Simulation summary

| Compound | Symmetry | Method | Volume [Å³/atom] |
|---|---|---|---|
| La₃Y₉Sc₇Ga₁₂SbO₄₈ | No. 146 | r²SCAN | 12.6 |
| Li₅Ti₈O₁₆ | No. 111 | r²SCAN | 9.4 |